DFT results

We ran r²SCAN on Hg2CdMgTe4 (Pmm2, #25) (uniaxially strained by -1.5% along [001]) and found that its cell volume per atom is 34.9 Å^3/atom.

When FeRbTe2 (C2/c, #15) (-0.75% equibiaxial strain in (100)) is calculated with PBE, the cell volume per atom is 36.1 Å^3/atom.